DFT results

- cubic intermetallic PtAg3 (311) surface (Pm-3m), 4.8 Å film: r²SCAN (remark: doubtful) electronic DOS in a window of about ±0.2 eV centered on the Fermi energy 0.313 states/eV per atom
- tetragonal Sr2Pd4P3 (strontium palladium phosphide) (I-4m2): r2SCAN+rVV10 electronic DOS in a window of about ±0.2 eV centered on the Fermi energy 0.447 states/eV per atom